Simulation summary

PET-OMat-S (machine-learned potential) run on trigonal Al3In3NP5 in P3m1, at 3 GPa finished: minimum optical phonon frequency ω_min at the Γ point (imaginary modes negative) = 35.76 cm-1
PET-MAD-S 1.6+D3(BJ) (machine-learned potential) run on trigonal SnZrSSe3 in P3m1 finished: minimum optical phonon frequency ω_min at the Γ point (imaginary modes negative) = 24.37 cm-1
GGA-PBEsol run on monoclinic AgCuB2S2Se2 in C2, +0.8% biaxial strain in the (010) plane finished: minimum optical phonon frequency ω_min at the Γ point (imaginary modes negative) = 35.32 cm-1, direction-averaged optical dielectric constant = 9.237, long-wavelength index of refraction (isotropic average) = 3.039
PET-OMat-S (machine-learned potential) run on cubic PdIrSi in F-43m finished: minimum optical phonon frequency ω_min at the Γ point (imaginary modes negative) = 196.6 cm-1